Calculated properties

Crystal  Symmetry  Theory  Result
sodium gallium bromide Na3GaBr4  Cmmm  r2SCAN + spin-orbit coupling  magnitude of the valence-band spin splitting 0.00 meV; α (VB spin splitting) 0.00 eV Å; CB spin splitting 0.00 meV; spin-splitting coefficient α for conduction electrons 0.00 eV Å
rubidium lithium aluminum hydride Rb2LiAl3H12  R-3m  r2SCAN + spin-orbit coupling  magnitude of the valence-band spin splitting 0.00 meV; α (VB spin splitting) 0.00 eV Å; CB spin splitting 0.00 meV; spin-splitting coefficient α for conduction electrons 0.00 eV Å
C15H14FNO4  Pc  r2SCAN + spin-orbit coupling  magnitude of the valence-band spin splitting 0.00 meV; CB spin splitting 0.00 meV
lanthanum platinum chloride LaPtCl  R-3m  r2SCAN + spin-orbit coupling  magnitude of the valence-band spin splitting 0.00 meV; α (VB spin splitting) 0.00 eV Å; CB spin splitting 0.00 meV; spin-splitting coefficient α for conduction electrons 0.00 eV Å
sodium silver calcium bromide NaAgCa2Br6  R3  r2SCAN + spin-orbit coupling  magnitude of the valence-band spin splitting 21 meV; CB spin splitting 0.00 meV
BiSnSbO6  P-31c  r2SCAN + spin-orbit coupling  magnitude of the valence-band spin splitting 0.00 meV; α (VB spin splitting) 0.00 eV Å; CB spin splitting 0.00 meV; spin-splitting coefficient α for conduction electrons 0.00 eV Å
CaGa2O(BO3)2  R32  r2SCAN + spin-orbit coupling  magnitude of the valence-band spin splitting 0.00 meV; CB spin splitting 0.00 meV
cesium rubidium sodium chloride CsRbNa2Cl4  P2/m  r2SCAN + spin-orbit coupling  magnitude of the valence-band spin splitting 0.00 meV; α (VB spin splitting) 0.00 eV Å; CB spin splitting 0.00 meV; spin-splitting coefficient α for conduction electrons 0.00 eV Å
NaPbSI  R3m  r2SCAN + spin-orbit coupling  magnitude of the valence-band spin splitting 22 meV; CB spin splitting 250 meV; spin-splitting coefficient α for conduction electrons 1.6 eV Å
CsPbIBr2  P4/mbm  r2SCAN + spin-orbit coupling  magnitude of the valence-band spin splitting 0.00 meV; α (VB spin splitting) 0.00 eV Å; CB spin splitting 0.00 meV; spin-splitting coefficient α for conduction electrons 0.00 eV Å
Na2ZrTeSe2  C2/m  r2SCAN + spin-orbit coupling  magnitude of the valence-band spin splitting 0.00 meV; α (VB spin splitting) 0.00 eV Å; CB spin splitting 0.00 meV; spin-splitting coefficient α for conduction electrons 0.00 eV Å
NaTlTeF6  P-31c  r2SCAN + spin-orbit coupling  magnitude of the valence-band spin splitting 0.00 meV; α (VB spin splitting) 0.00 eV Å; CB spin splitting 0.00 meV; spin-splitting coefficient α for conduction electrons 0.00 eV Å
C13H19NO4  P21  r2SCAN + spin-orbit coupling  magnitude of the valence-band spin splitting 0.00 meV; CB spin splitting 0.00 meV
SrSbF5  Pbcm  r2SCAN + spin-orbit coupling  magnitude of the valence-band spin splitting 0.00 meV; α (VB spin splitting) 0.00 eV Å; CB spin splitting 0.00 meV; spin-splitting coefficient α for conduction electrons 0.00 eV Å
lanthanum yttrium telluride LaY3Te6  P21/m  r2SCAN + spin-orbit coupling  magnitude of the valence-band spin splitting 0.00 meV; α (VB spin splitting) 0.00 eV Å; CB spin splitting 0.00 meV; spin-splitting coefficient α for conduction electrons 0.00 eV Å
barite-type barium chromate  -  r2SCAN + spin-orbit coupling  magnitude of the valence-band spin splitting 0.00 meV; α (VB spin splitting) 0.00 eV Å; CB spin splitting 0.00 meV; spin-splitting coefficient α for conduction electrons 0.00 eV Å
Be2(BO3)(OH)  Pbca  r2SCAN + spin-orbit coupling  magnitude of the valence-band spin splitting 0.00 meV; α (VB spin splitting) 0.00 eV Å; CB spin splitting 0.00 meV; spin-splitting coefficient α for conduction electrons 0.00 eV Å
C14H14N4O3S  P21  r2SCAN + spin-orbit coupling  magnitude of the valence-band spin splitting 0.00 meV; CB spin splitting 0.00 meV
CsK2BS3  Pmmn  r2SCAN + spin-orbit coupling  magnitude of the valence-band spin splitting 0.00 meV; α (VB spin splitting) 0.00 eV Å; CB spin splitting 0.00 meV; spin-splitting coefficient α for conduction electrons 0.00 eV Å
AgZnInSe3  Cm  r2SCAN + spin-orbit coupling  magnitude of the valence-band spin splitting 2 meV; α (VB spin splitting) 0.16 eV Å; CB spin splitting 1 meV; spin-splitting coefficient α for conduction electrons 0.14 eV Å
potassium silver lanthanum bromide K2AgLaBr6  P21/c  r2SCAN + spin-orbit coupling  magnitude of the valence-band spin splitting 0.00 meV; α (VB spin splitting) 0.00 eV Å; CB spin splitting 0.00 meV; spin-splitting coefficient α for conduction electrons 0.00 eV Å
C10H10Cl2N2S2Zn  C2/c  r2SCAN + spin-orbit coupling  magnitude of the valence-band spin splitting 0.00 meV; α (VB spin splitting) 0.00 eV Å; CB spin splitting 0.00 meV; spin-splitting coefficient α for conduction electrons 0.00 eV Å
Sr3C3Te  P-6m2  r2SCAN + spin-orbit coupling  magnitude of the valence-band spin splitting 0.00 meV; CB spin splitting 0.00 meV; spin-splitting coefficient α for conduction electrons 0.05 eV Å
Bi3O2F5  Pnma  r2SCAN + spin-orbit coupling  magnitude of the valence-band spin splitting 0.00 meV; α (VB spin splitting) 0.00 eV Å; CB spin splitting 0.00 meV; spin-splitting coefficient α for conduction electrons 0.00 eV Å